First-principles data

Formula & Space group & Case & Method & Remark & Density of states within about 0.4 eV of the Fermi energy [states/eV per atom] \\
\hline
Ti5Pt3 & P63/mcm & neutral Pt-on-Ti antisite (15-fold site), 32-atom cell & HSE06 & - & 0.644 \\
Ni5InTe & P4/mmm, tetragonal & neutral point defect V_In, 28-atom cell & r²SCAN+SOC & - & 0.699 \\
Zr7Te & Fm-3m & P substituting for Te, 1 in 4 & r2SCAN & - & 1.120 \\
Ta2Ru3Co3 & P4mm, tetragonal & - & r2SCAN & - & 1.028 \\
1T'-tantalum ditelluride & C2/m, monoclinic & point defect I_Te (site 2 of 3), 1 in 18 & rVV10 & doubtful: the cells may differ in a second way, such as a distortion that only some of them made, so their differences needn't come from the stated change & 0.413 \\
V4In2CN & P-3m1 & Si substituting for C, 1 in 4 & PBEsol & - & 0.805 \\
TaSn4Se10 & P-3m1 & Nb substituting for Sn (site 2 of 2), 1 in 12 & rVV10 & - & 0.276 \\
CaNbGe & I4/mmm & - & PBEsol & - & 0.590 \\